When PtS₆Ta₂ [No. 12] is calculated with r2SCAN+rVV10, the field gradient Vzz (Ta) is -14.3 ×10²¹ V/m², the field gradient's asymmetry (Ta) is 0.60, the quadrupole coupling size (Ta) is 1098 MHz and the highest NQR line (Ta) is 226 MHz.